Calculated properties

[DFT (r2SCAN)] a-GaZnO (Ga:Zn = 1:2), O atom (bonded to 3 Zn; 3.89 Å from the defect) at interstitial H (charge -1; as H on metal; nearest metals Zn at 1.6 Å, Zn at 1.7 Å, Zn at 2.9 Å, Zn at 3.1 Å and Ga at 3.2 Å) (remark: not checked against measurements; a learned potential made the glass; usually not the lowest form at this charge; without the cell's charged background, about 0.2 eV higher per unit of positive charge; with the core hole its sign may differ): O 1s XPS binding energy shift (initial-state approximation) referenced to the mean of all O sites in the defect-free film = -0.80 eV, initial-state O 1s core-level shift (CLS) from the same atom's binding energy in the pristine structure = -0.30 eV